DFT results

According to optB88-vdW//rev-vdW-DF2, CH3OH(ad) → CH2OH(ad) + H(ad) on Cp/Ru(10-15) (Cp precoverage 1.8 × 10¹⁴ cm⁻²) (periodic surface cell of 1.69 square nanometres) (remark: the same calculation in rev-vdW-DF2 missed its lab check on clean surfaces' barriers; the barrier may be too high, as the path starts above the reactants' lowest state; the clean surface's cell may differ in width) has a ΔEa,app (covered − clean), with gas-phase reference states of 0.46 eV.
At the r2SCAN+rVV10//rev-vdW-DF2 level, the step H2* + F* → HF* + H* on Ir(211) with a preadsorbed F coverage of 14.6 nm⁻² (periodic surface cell of 1.09 square nanometres) (remark: the same calculation in rev-vdW-DF2 missed its lab check on clean surfaces' barriers; the layer has a lower arrangement that the search missed; the layer rearranges into a higher form than its reference, and a lower one may exist; the clean surface's value is doubtful; the clean surface was searched harder than the layer; it binds differently on the clean surface; the top lies below the separated reactants or products) shows a ΔEa,app (covered − clean), with gas-phase reference states of 1.00 eV.
According to RPBE//rev-vdW-DF2, the reaction MoCp(CO)2(NO)* → Mo(CO)2(NO)* + (Cp)* on Mo(321) precovered with 10.8 O per nm² (periodic surface cell of 1.67 square nanometres) (remark: the surface itself rearranges; the layer rearranges into a higher form than its reference, and a lower one may exist; only an estimate, as no saddle converged; the clean surface's value is doubtful) has a ΔEa,app (covered − clean), with gas-phase reference states of 4.09 eV.